According to PBE, MoOsP2Ta (P63mc) has a net magnetization of 0.00 μB per atom.
At the PBE level, AsNiTb (P63/mmc) (remark: 4f moments left out) shows a net magnetization of 0.00 μB per atom.
At the r2SCAN+rVV10 level, HgI4Tl2 (Pbam) shows a net magnetization of 0.00 μB per atom.
According to r2SCAN, Au3Cs3Sb2 (Cccm) has a net magnetization of 0.00 μB per atom.
According to r2SCAN, Al2SrZn2 (I4/mmm) has a net magnetization of 0.00 μB per atom.
At the r2SCAN level, NaLiMo2S4 (P-1) shows a net magnetization of 0.00 μB per atom.
According to r2SCAN+U+rVV10, HgCr2O4 (Fd-3m) has a net magnetization of 0.86 μB per atom.
At the r2SCAN+rVV10 level, CsFeMnTe3 (C2221) shows a net magnetization of 0.00 μB per atom.
At the r2SCANh level, HfO8WY2 (C2) shows a net magnetization of 0.00 μB per atom.
At the r2SCAN level, BaSrCaAs2 (P21/m) shows a net magnetization of 0.00 μB per atom.
At the r2SCAN+rVV10 level, CdTe4Y2 (Imma) shows a net magnetization of 0.00 μB per atom.
According to r2SCAN+U, KFeSb2O5 (C2) has a net magnetization of 0.00 μB per atom.